Q: What does PBEsol ΔSCF on r²SCAN+rVV10 geometries give for a surface Si atom (bonded to H and 2 Si, and to Sn of the adsorbate; level with the adsorbate-free surface's top heavy atom) beside reacted SnCl4 (split into Cl3Sn (on Si) and Cl (on Si)) on Si(100)-(2×1), with one H on each dimer atom (coverage 0.85 per nm²) (remark: its lab check passed, but had no case like this; other products may be lower)?
A: The core-level Si 2p3/2 binding energy (from the vacuum level of the adsorbate-free surface, calibrated to one measured line) is 104.48 eV and the core-level Si 2p3/2 binding-energy shift (relative to the substrate's own line) is 0.49 eV.

Q: What does r²SCAN ΔSCF on r²SCAN+rVV10 geometries give for a surface Si atom (bonded to 3 O, and to F of the adsorbate; 3.6 Å below the adsorbate-free surface's top heavy atom) beside reacted WF6 (split into F5W (on O) and F (on Si)) on a-SiO2 functionalized with OH at 4.1 groups/nm² (coverage = 0.69/nm2) (remark: its lab check passed, but had no case like this; one small patch, and a learned potential made the glass; the surface is metastable, as it has a lower form; other products may be lower)?
A: The core-level Si 2p3/2 binding energy (from the vacuum level of the adsorbate-free surface, calibrated to one measured line) is 109.21 eV, the core-level Si 2p3/2 binding-energy shift (relative to the substrate's own line) is 0.35 eV, the initial-state part of the Si 2p3/2 shift (relative to the substrate's own line) is 0.12 eV and the final-state (screening) part of the Si 2p3/2 shift (relative to the substrate's own line) is 0.23 eV.

Q: What does PBEsol ΔSCF on r²SCAN+rVV10 geometries give for a surface Si atom (bonded to 4 Ni and Si, and to O of the adsorbate; 0.2 Å above the adsorbate-free surface's top heavy atom; one of 3 alike) beside intact adsorbed RuO4 on clean NiSi(010) surface (indexed in Pnma with b as the shortest axis) (coverage = 0.89/nm2) (remark: its lab check passed, but had no case like this; the thin slab distorts; the surface is metastable, as it has a lower form; partly dissociated, with a bond stretched by over 18%; at best metastable, as a reacted form is lower)?
A: The core-level Si 2p3/2 binding energy (from the Fermi level, calibrated to one measured line) is 99.77 eV and the core-level Si 2p3/2 binding-energy shift (relative to the substrate's own line) is 0.00 eV.